{"formula": "AlB2P2As", "sg": "No. 156", "case": "+3% biaxial strain in (10-10), no Poisson relaxation", "xc": "PBE", "calculated energy band gap [eV]": 0.00}
{"formula": "Zr3Si3N8", "sg": "R3", "case": "+2.4% biaxial strain in the (0001) plane", "xc": "HSE06@PBE", "calculated energy band gap [eV]": 3.78}